DFT results

## Au2Zn2In (space group I4/mmm)
r2SCAN results
volume: 18.3 Å³/atom